DFT results

* Nb₂Mo₅W [#71]: MACE-MPA-0 (machine-learned potential) G_VRH 107.6 GPa, E_Hill 287.8 GPa, frequency of the highest optical mode at Γ in the computed cell 262.2 cm⁻¹, ΔE_mix vs. Immm NbMo₃ and Immm NbW₃ 1.999 meV atom⁻¹, νH 0.337, longitudinal wave speed cL in a polycrystal 6.369 km s⁻¹
* Au₄InBi [#63]: PET-MAD-S 1.6 (machine-learned potential) G_VRH 17.25 GPa, E_Hill 48.72 GPa, νH 0.412
* Ti₃TaCo₈ [#115]: EAM (force field) G_VRH 68.76 GPa, E_Hill 181.7 GPa, elastic stiffness coefficient c11 268.3 GPa, elastic stiffness coefficient c12 106.1 GPa, elastic stiffness coefficient c13 133.1 GPa, elastic stiffness coefficient c33 241.0 GPa
* Ag₄TeSe₃S₂ [#8]: PET-OMat-S (machine-learned potential) G_VRH 8.26 GPa, E_Hill 23.34 GPa, frequency of the highest optical mode at Γ in the computed cell 349.1 cm⁻¹, ΔE_mix vs. C2/m Ag₂Te₂S and C2/m Ag₂Se₂S -5.047 meV atom⁻¹, νH 0.412, longitudinal wave speed cL in a polycrystal 3.118 km s⁻¹